Within HSE06, AlZn₂Ba₂ [Immm] (remark: without LO-TO splitting) is found to have a top optical phonon of 283 cm⁻¹.

RaS₂ [C2/c] ((001) in-plane biaxial strain of -1.6%) was studied in HISS (remark: without LO-TO splitting), where its top optical phonon equals 520 cm⁻¹.

SnMg₂Cs₄Si [Amm2] was studied in HSE06 (remark: without LO-TO splitting), where its top optical phonon equals 353 cm⁻¹.

Cd₄Zn₂SeTe₅ [P3m1] ((0001) in-plane biaxial strain of +3%) was studied in HSE06 (remark: without LO-TO splitting), where its top optical phonon equals 214 cm⁻¹.

Hf2ZrCN2 [P3m1] (+1.5% uniaxial strain along [11-20]) was studied in r2SCAN (remark: without LO-TO splitting), where its top optical phonon equals 605 cm⁻¹.

Within PET-MAD-S 1.6 (machine-learned potential), Ga₂Se₂Te [I4₁md] ((110) in-plane biaxial strain of -4.5%) (remark: without LO-TO splitting) is found to have a top optical phonon of 294 cm⁻¹.

ZnPtSr₂ [Amm2] was studied in PBEsol (remark: without LO-TO splitting), where its top optical phonon equals 180 cm⁻¹.

Within PBEsol, HZO [I4̄m2] ((001) in-plane biaxial strain of -1.5%) (remark: without LO-TO splitting) is found to have a top optical phonon of 674 cm⁻¹.

HgRuZr₂ [P4/mmm] was studied in r2SCAN (remark: without LO-TO splitting), where its top optical phonon equals 219 cm⁻¹.

CaMgAu2Sn [I-4m2] was studied in HSE06 (remark: without LO-TO splitting), where its top optical phonon equals 237 cm⁻¹.

Al₃Co₄Fe [P4/mmm] (at the lattice parameters of FeCo₄Ga₃) was studied in MACE-MPA-0 (machine-learned potential) (remark: without LO-TO splitting), where its top optical phonon equals 345 cm⁻¹.

B2 MnRh was studied in r2SCAN (remark: without LO-TO splitting), where its top optical phonon equals 233 cm⁻¹.